crystal, symmetry, system, theory, result
Al3Sc (scandium trialuminide), #221, "H at a vacancy trap on the Al sublattice, H adjacent to 1 Al and 2 Sc", DFT-r2SCAN, Bader charge on H -0.79 e; H Bader volume 8.5 Å3
SiC (carborundum), #216, "H interstitial at the (111) coherent twin boundary, rotational twin, defect charge q = +1", DFT-r2SCAN, Bader charge on H at the most stable fault site 0.09 e; nearest-neighbour distance of H at the lowest-energy site in the fault 1.109 Å; QTAIM charge of H at a site remote from the fault 0.05 e; H nearest-neighbour distance far from the fault plane 1.111 Å